harmonic transition-state theory on optB88-vdW//rev-vdW-DF2 predicts that RhCl(PF3)2* → Rh(PF3)2* + Cl* on Rh(211) already carrying 11.2 × 10¹⁴ B adatoms/cm² (1.78 nm² of surface per periodic cell) (remark: the same calculation in rev-vdW-DF2 missed its lab check on clean surfaces' barriers; the surface itself rearranges; a bond is so stretched that an adsorbate may be little more than its pieces; it may split as it lands; only an estimate, as no saddle converged; may be too fast, as any rise to the separated fragments isn't counted) has a 200 °C forward rate constant, log10(k/s⁻¹) of 10.2, a 300 °C forward rate constant, log10(k/s⁻¹) of 10.7 and a 400 °C forward rate constant, log10(k/s⁻¹) of 10.9. harmonic transition-state theory on RPBE//rev-vdW-DF2 gives cyclo[C(CH(CH2)(CH3))CHCHC(CH3)CHCH](ads) + O(ads) → cyclo[C(C(CH2)(CH3))CHCHC(CH3)CHCH](ads) + OH(ads) on Ru(10-15) (remark: a lower path, on which other bonds change too, may exist) a log10(kf/s⁻¹) at 200 °C, per site at unit coverages of -9.8, a log10(kf/s⁻¹) at 300 °C, per site at unit coverages of -5.9, a log10(kf/s⁻¹) at 400 °C, per site at unit coverages of -3.1 and a log10 of the reverse rate coefficient in s⁻¹ per surface site at 300 °C, for unit coverages of the reacting species of -7.2. harmonic transition-state theory on RPBE//rev-vdW-DF2 gives the reaction CHCCHCC* → CHCCHC* + C* on Ir(100) a 200 °C forward rate constant, log10(k/s⁻¹) of 0.6, a 300 °C forward rate constant, log10(k/s⁻¹) of 2.8, a 400 °C forward rate constant, log10(k/s⁻¹) of 4.4 and a log10 of the reverse rate coefficient in s⁻¹ per surface site at 300 °C, for unit coverages of the reacting species of -3.2. harmonic transition-state theory on r²SCAN+rVV10//rev-vdW-DF2 gives (CH3)2NNH2* dissociation into N(CH3)2* and NH2* on O-precovered Mo(110) (10.7 O/nm²) (1.12 nm² of surface per periodic cell) (remark: the same calculation in rev-vdW-DF2 missed its lab check on clean surfaces' barriers; the layer rearranges into a higher form than its reference, and a lower one may exist; the layer has a lower arrangement that the search missed) a 200 °C forward rate constant, log10(k/s⁻¹) of 5.8, a 300 °C forward rate constant, log10(k/s⁻¹) of 7.2 and a 400 °C forward rate constant, log10(k/s⁻¹) of 8.1.